ordered Zr0.4Ti0.6 [Cm] was studied in PBEsol, where its density of states within about 0.4 eV of the Fermi level equals 1.268 states/eV per atom.